Computed values

compound, space group, functional, electronic density of states near the Fermi level (within about 0.2 eV) [states/eV per atom]
Cu2GeS4, I-42m, r2SCAN, 0.839